Q: What does PET-OMAD-S+D3(BJ) (machine-learned potential) give for Mg₃PAs (Cmme, no. 67) ((100) in-plane biaxial strain of -3%)?
A: The cell volume per atom is 21 Å³/atom.